Calculated properties

Crystal & Space group & Functional & Energy of mixing from InAl4N4As and InAl4N4Sb in the I-4 structure [meV/atom] \\
\hline
Al8AsIn2N8Sb & P-4 & r2SCAN & 5.842 \\